Calculated properties

Formula & Symmetry & Method & Remark & Result & measured \\
\hline
Al4GeO8 & C2/m & DFT (PBEsol) & - & hole effective mass mh* harmonically averaged over directions 4.149 m_e; GH 99.26 GPa; Hill-averaged Young's modulus 251.5 GPa; highest Γ-point phonon frequency of the simulation cell 877.4 1/cm; Hill-averaged Poisson ratio 0.267; longitudinal wave speed cL in a polycrystal 8.884 km s⁻¹ & - \\
ordered In0.5Ga0.5Sb0.5P0.5 & P4/nmm, #129 & GAM & - & average volume per atom 26.8 Å³ per atom & - \\
B3 aluminium phosphide & - & PET-OMat-S+D3(BJ) (machine-learned potential) & - & average volume per atom 20.3 Å³ per atom & - \\
Zr2N & R-3m, #166 & DFT (PBEsol) & without LO-TO splitting & ω_max(Γ) 543 1/cm & - \\
Sn2NbCa3O9 & P-3m1, #164 & HSE06 hybrid DFT & - & average volume per atom 12.9 Å³ per atom & - \\
Nb3B4 & Immm, #71 & HSE12s & - & calculated Eg 0.00 eV & band gap 0 eV (metallic, no gap) \\
SnAuPd & F-43m, #216 & r2SCAN meta-GGA & - & E_f -0.12 eV atom⁻¹ & - \\
GaIr2Hf & I4/mmm, #139 & r2SCAN+SOC & - & density of electronic states g(E) within roughly 0.2 eV on either side of the Fermi level 0.221 states/eV per atom; Fermi velocity averaged over the Fermi surface 8.676 10⁵ m/s & - \\